Compound & Symmetry & System & Functional & Remark & Result \\
\hline
intermetallic Ca3Mg7Ag4 & C2/m, #12 & zinc dopant on a magnesium site (site 4 of 4), substitution level 1/21 & r2SCAN+rVV10 & - & DOS near EF (about ±0.4 eV) 0.491 states/eV per atom \\
magnesium metasilicate post-perovskite & - & iridium dopant on a magnesium site, substitution level 1/6 & DFT-r2SCAN & - & energy of substitution 8.7 eV \\
intermetallic TiPt3 & I4/mmm, #139 & - & HISS & - & DOS near EF (about ±0.2 eV) 0.339 states/eV per atom; average electron speed at the Fermi level 5.869 10⁵ m/s \\
(110)-oriented intermetallic MoRh2Zn surface & P4/mmm, #123 & 3.9 Å thick film & DFT-HSE06 & - & calculated band gap Eg 0.0 eV \\
willemite-II Si3N4 & I-43d & neutral N vacancy, 28-atom cell, N-rich & DFT-r2SCAN & doubtful & formation energy 6.0 eV \\
(11-20)-oriented Ga2Al2BAs5 surface & R3m, #160 & 3.9 Å thick film & r2SCAN+rVV10 & - & ionisation energy 5.6 eV \\
niobium vanadium oxide (NbV3O10) & P1, #1 & - & DFT-PBEsol & doubtful: it relaxed to a cell whose proportions differ from the given one's by over 8% & electron effective mass m* 1.67 m₀ \\
Ba2Ca2SbBiS & I4mm, #107 & - & DFT-PBEsol & - & elastic stiffness c44 15.41 GPa; Poisson's ratio (Voigt–Reuss–Hill average) 0.233; polycrystalline longitudinal sound velocity 3.737 km s⁻¹; isotropic aggregate VS 2.205 km s⁻¹; θD from the mean sound velocity 223.1 K \\
TaAsSe & Immm & - & DFT-r2SCAN & - & lattice parameter a 3.592 Å; b lattice parameter 5.181 Å; lattice constant c 12.22 Å; ρ 9.783 g cm⁻³; mean nearest-neighbour distance 2.647 Å; average bond length from Ta to its 9 closest atoms 2.746 Å \\
Sc2Se & P63/mmc & (10-11) surface, 8.9 Å film & SOGGA & - & DOS near EF (about ±0.2 eV) 1.212 states/eV per atom \\
intermetallic In3Ga2Sn2 & C2/m, #12 & - & DFT-HSE06 & - & calculated band gap Eg 0.0 eV \\
(110)-oriented intermetallic Rh2CoAl3 surface & P4/mmm, #123 & 8.3 Å thick film & DFT-HSE06 & doubtful: it includes the strain energy of another functional's geometry & surface energy σ 2.1 J m⁻² \\
titanium aluminum niobium carbide (TiAlNb2C4) & C2/m, #12 & - & PET-OMat-S (machine-learned potential) & - & minimum optical phonon frequency ω_min at the Γ point (imaginary modes negative) 172.2 cm⁻¹ \\
Zn2CrAl3O8 & R-3m & neutral Al-on-Zn antisite, 28-atom cell, from the pure elements & SCAN+rVV10 & doubtful: it includes the strain energy of another functional's geometry & formation energy -0.7 eV \\
MgLa2CBi & P4/mmm, #123 & neutral missing magnesium atom, vs. pure elements, 40 atoms/cell & DFT-HSE06 & doubtful: it includes the strain energy of another functional's geometry & formation energy 0.7 eV \\
intermetallic Pd2CuAl4 & P4/mmm, #123 & indium dopant on an aluminum site, substitution level 1/16 & DFT-r2SCAN & - & lattice parameter a 4.240 Å; lattice constant c 5.982 Å; ⟨d⟩ from the doped site to its 12 NNs 2.864 Å; relative variation of the volume per atom 1.705 % \\
(100)-oriented Mg2ZnS2Se surface & Cmc21, #36 & 11.9 Å thick film & TM & - & ionisation energy 6.0 eV \\
Cu2HgSiS2Se2 & C2 & neutral Si-on-Cu antisite, 32-atom cell, from the pure elements & PET-MAD-S 1.6+D3(BJ) (machine-learned potential) & - & formation energy 2.2 eV \\
barium titanium tin oxide (Ba2TiSnO6) & Fm-3m, #225 & - & DFT-PBEsol & - & lattice parameter a 8.104 Å \\
chromium gallium carbide MAX phase & - & lead dopant on a gallium site, 25% Pb-doped & DFT-HSE06 & doubtful: the cell isn't fully relaxed & DOS near EF (about ±0.4 eV) 0.254 states/eV per atom; electron spin polarization in an energy window around EF -27.46 %; total spin magnetic moment of the cell 16.8 μ_B; maximum spin magnetic moment on a single atom 2.695 μ_B \\
ordered CdSn0.75Ge0.25As2 & C2, #5 & - & MS-PBEl & - & volume 28 Å³ per atom \\
ordered In0.625Ga0.375Te0.25Se0.75 & Cm, #8 & ultrathin sheet, 2 layers thick & DFT (LDA) & doubtful & EA 4.6 eV \\
intermetallic Sr3AgIn & - & slab model of the (001) surface, thickness ≈ 11 Å, indexed as {110} in the underlying tetragonal cell, Tl substituted for the outermost In & HISS & doubtful & DOS near EF (about ±0.2 eV) 0.736 states/eV per atom \\
Pd5Ag4Zn & P4/mmm & (110) surface, 8.0 Å film & DFT-r2SCAN & doubtful & DOS near EF (about ±0.2 eV) 0.361 states/eV per atom \\